Calculated properties

With CCSD(T)//PBE0-D3(BJ), we obtain for the gas-phase reaction RuI3 + H2 → RuHI2 + HI (remark: not checked against measurements; the program warned about an electronic state) a reaction enthalpy at 298 K of 64.2 kJ/mol.
Calculations on the gas-phase abstraction pathway from GeCl4 + GeH3 to GeCl3 + GeH3Cl with PBE0-D3(BJ)//ωB97X-D3(BJ) yield a reaction enthalpy at 298 K of -29.6 kJ/mol.
Calculations on the gas-phase protolysis Pt(CH3)3Cp + HBr → Pt(CH3)3Br + CpH with ωB97M-V//ωB97X-D3(BJ) (remark: this method missed its lab check on transition metals' reaction enthalpies) yield a reaction enthalpy at 298 K of 27.6 kJ/mol, a Gibbs energy of reaction at 100 °C and 1 bar of 13.9 kJ/mol, a Gibbs energy of reaction at 200 °C and 1 bar of 10.5 kJ/mol, a Gibbs energy of reaction at 300 °C and 1 bar of 7.4 kJ/mol and a Gibbs energy of reaction at 400 °C and 1 bar of 4.5 kJ/mol.
With r2SCAN-D4//ωB97X-D3(BJ), we obtain for the gas-phase protolysis Cu(P(CH3)3)Cp + HI → Cu(P(CH3)3)I + CpH (remark: the same calculation in ωB97M-V missed its lab check on transition metals' reaction enthalpies) a reaction enthalpy at 298 K of -64.9 kJ/mol.
With PBE0-D3(BJ)//ωB97X-D3(BJ), we obtain for the gas-phase reaction Mo(MeCp)(CO)2(NO) + Si(NH2)4 → Mo(NHSi(NH2)3)(CO)2(NO) + MeCpH (second reactant: a molecular model of an amino group; surface modeled: silicon nitride; MeCpH: 1-methylcyclopentadiene) (remark: not checked against measurements; the new group bends back onto the metal, which a surface may not allow) a reaction enthalpy at 298 K of 97.7 kJ/mol.
With r2SCAN-D4//ωB97X-D3(BJ), we obtain for the protolytic elimination of HCl from Nb(NH2)Cl4 + NH3 to form Nb(NH2)2Cl3 in the gas phase (remark: the same calculation in ωB97M-V missed its lab check on transition metals' reaction enthalpies) a reaction enthalpy at 298 K of 50.6 kJ/mol.
With PW6B95-D3(BJ)//ωB97X-D3(BJ) (ωB97X-V for some structures), we obtain for the gas-phase protolysis Ru(Me-amd)2(CO)2 + HI → Ru(Me-amd)I(CO)2 + HMe-amd (HMe-amd: N,N'-dimethylacetamidine, Me-amd: N,N'-dimethylacetamidinate) (remark: the same calculation in ωB97M-V missed its lab check on transition metals' reaction enthalpies) a reaction enthalpy at 298 K of -12.5 kJ/mol.
Calculations on gas-phase ligand exchange between NiCl2 and SiH2Cl2 to form NiHCl and SiHCl3 with CCSD(T)//ωB97X-D3(BJ) (remark: not checked against measurements; a large T1 diagnostic) yield a reaction enthalpy at 298 K of 56.1 kJ/mol.
With PW6B95-D3(BJ)//ωB97X-D3(BJ), we obtain for the gas-phase abstraction pathway from SiH3N(CH3)2 + O to SiH3N(CH2)(CH3) + OH a reaction enthalpy at 298 K of -49.6 kJ/mol.
With PBE0-D3(BJ)//ωB97X-D3(BJ), we obtain for gas-phase ligand exchange between MoH(O)2I and SiH4 to form MoH2(O)2 and SiH3I (remark: not checked against measurements) a reaction enthalpy at 298 K of 73.7 kJ/mol.
With PBE0-D3(BJ)//ωB97X-D3(BJ), we obtain for the gas-phase abstraction pathway from SiCl4 + GeH3 to SiCl3 + GeH3Cl a reaction enthalpy at 298 K of 41.3 kJ/mol.
With r2SCAN-D4//ωB97X-D3(BJ), we obtain for the protolytic elimination of CH3OH from Si(OCH3)4 + CH3CH2OH to form Si(OCH2CH3)(OCH3)3 in the gas phase a reaction enthalpy at 298 K of -1.2 kJ/mol.
Calculations on the gas-phase ligand exchange Rh(Me-amd)(CO)2 + Si2H6 → RhH(CO)2 + CH3NC(CH3)N(CH3)SiH2SiH3 (Me-amd: N,N'-dimethylacetamidinate) with r2SCAN-D4//ωB97X-D3(BJ) (remark: not checked against measurements) yield a reaction enthalpy at 298 K of 95.6 kJ/mol.
Calculations on the gas-phase ligand exchange Ta((CH3)3CN)(N(CH3)2)3 + Al(CH3)3 → Ta((CH3)3CN)(N(CH3)2)2(CH3) + Al(N(CH3)2)(CH3)2 with PBE0-D3(BJ)//ωB97X-D3(BJ) (remark: not checked against measurements) yield a reaction enthalpy at 298 K of 0.5 kJ/mol.
With CCSD(T)//ωB97X-D3(BJ), we obtain for gas-phase ligand exchange between Ti(CH3)Cl3 and SiH2Cl2 to form TiH(CH3)Cl2 and SiHCl3 (remark: not checked against measurements) a reaction enthalpy at 298 K of 103.4 kJ/mol.
With PBE0-D3(BJ)//ωB97X-D3(BJ), we obtain for the gas-phase reaction WF6 + Si(OH)3(Si(OH)3) → W(Si(OH)3)F5 + SiF(OH)3 (second reactant: a molecular model of an oxygen vacancy, which is an Si-Si bond; surface modeled: silica) (remark: not checked against measurements) a reaction enthalpy at 298 K of -17.6 kJ/mol.
Calculations on the gas-phase protolysis MnCp2 + HCOOH → Mn(HCOO)Cp + CpH with PBE0-D3(BJ)//ωB97X-D3(BJ) (remark: the same calculation in ωB97M-V missed its lab check on transition metals' reaction enthalpies; a ground state's spin is unsure) yield a reaction enthalpy at 298 K of -30.1 kJ/mol.
With PW6B95-D3(BJ)//ωB97X-D3(BJ), we obtain for the gas-phase protolysis Rh(MeCp)(chd) + HBr → Rh(chd)Br + MeCpH (MeCpH: 1-methylcyclopentadiene, chd: 1,3-cyclohexadiene) (remark: the same calculation in ωB97M-V missed its lab check on transition metals' reaction enthalpies) a reaction enthalpy at 298 K of 67.8 kJ/mol.
With PW6B95-D3(BJ)//ωB97X-D3(BJ), we obtain for the O-atom transfer Ir(CH2CHCH2)(CO)3(g) + N2O(g) → IrO(CH2CHCH2)(CO)3(g) + N2(g) (remark: the same calculation in ωB97M-V missed its lab check on transition metals' reaction enthalpies; a species has a lower, rearranged form) a reaction enthalpy at 298 K of 13.5 kJ/mol.
With ωB97M-V//ωB97X-D3(BJ), we obtain for the gas-phase oxidative addition Ir(EtCp) + GeH4 → IrH(EtCp)(GeH3) (remark: this method missed its lab check on transition metals' reaction enthalpies; strong spin-orbit coupling is left out) a reaction enthalpy at 298 K of -304.9 kJ/mol, a Gibbs energy of reaction at 100 °C and 1 bar of -243.6 kJ/mol, a Gibbs energy of reaction at 200 °C and 1 bar of -226.7 kJ/mol, a Gibbs energy of reaction at 300 °C and 1 bar of -209.8 kJ/mol and a Gibbs energy of reaction at 400 °C and 1 bar of -193.0 kJ/mol.
With PBE0-D3(BJ)//ωB97X-D3(BJ), we obtain for gas-phase ligand exchange between SiCl2(CH3)2 and Al(CH3)3 to form SiCl(CH3)3 and Al(CH3)2Cl (remark: not checked against measurements) a reaction enthalpy at 298 K of -74.2 kJ/mol.
Calculations on the gas-phase protolysis SiH(N(CH3)2)3 + HCl → SiCl(N(CH3)2)3 + H2 with PW6B95-D3(BJ)//ωB97X-D3(BJ) yield a reaction enthalpy at 298 K of -109.3 kJ/mol.
With PW6B95-D3(BJ)//ωB97X-D3(BJ), we obtain for gas-phase ligand exchange between TaH2F3 and AlH3 to form TaH3F2 and AlH2F (remark: not checked against measurements) a reaction enthalpy at 298 K of -17.7 kJ/mol.
With ωB97M-V//ωB97X-D3(BJ), we obtain for the gas-phase reaction HfCp2Cl2 + HOSiH2OSiH2OH → Hf(OSiH2OSiH2OH)CpCl2 + CpH (second reactant: a molecular model of a pair of neighbouring silanols; surface modeled: silica) (remark: not checked against measurements; the new group bends back onto the metal, which a surface may not allow) a reaction enthalpy at 298 K of -36.5 kJ/mol.